germanium, substitutional Cr atom, at the measured lattice, charge -1, spin 3/2, about C3v symmetry, nucleus: Cr with 4 Ge at 2.45 to 2.46 Å, part of the defect and with the most spin | r²SCAN on HSE06 geometries (remark: not checked against measurements; may be spin-contaminated; sensitive to the k-mesh; rough, as it's sensitive to the k-mesh) | ⁵³Cr quadrupolar coupling constant C<sub>Q</sub> 25.9 MHz